Calculations on a Be₂HgZnSe₄(010) slab in Cm (3.9 Å thick film) with HISS+SOC yield a theoretical direct band gap of 3.830 eV.